Simulation summary

α-YAl3, (0001)-plane biaxial strain: -1.2% by DFT (LDA) -> lowest ω_opt(Γ) (< 0 if imaginary) 136.1 cm^-1
LiPdGa2 in Fm-3m, No. 225, (001)-plane biaxial strain: +2.4% by DFT (r2SCAN) -> DOS within ~0.2 eV of E_F 0.225 states/eV per atom, Fermi-surface average of v_F 10.71 10⁵ m/s, strain energy 3.742 meV/atom, avg. in-plane stress (+ = tension) 1.733 GPa